DFT results

| crystal | symmetry | theory | result |
|---|---|---|---|
| InZr₆Sc | Pmmn | DFT (r2SCAN) | mass density 6.35 g/cc; energy above the lowest-energy combination of other phases 29 meV atom⁻¹; cohesive energy per atom 5.21 eV per atom; DOS at EF 0.76 per eV per atom |
| SrNa₂GeSe₄ | I-42m | r2SCAN+rVV10 | mass density 4.02 g/cc; energy above the lowest-energy combination of other phases 42 meV atom⁻¹; cohesive energy per atom 3.62 eV per atom |
| MoCrCs₂Cl₆ | P-1 | r2SCAN+U | mass density 3.43 g/cc; energy above the lowest-energy combination of other phases 64 meV atom⁻¹ |
| HfHgF₆ | P-6 | DFT (r2SCAN) | mass density 7.88 g/cc; energy above the lowest-energy combination of other phases 35 meV atom⁻¹; cohesive energy per atom 4.63 eV per atom |